Computed values

1. indium gallium zinc oxide (ZnInGaO₄) (R3m), Na_In center, ordered structure, neutral defect, directionally averaged: PBEsol (partly with r2SCAN force constants) + T-matrix and Boltzmann transport (remark: the same calculation in r2SCAN missed its lab check; the real, disordered material conducts heat much less well) n_defect for a 10% reduction in κL at 300 K 1.6e+19 cm^-3, n_defect for a 50% reduction in κL at 300 K 2.6e+20 cm^-3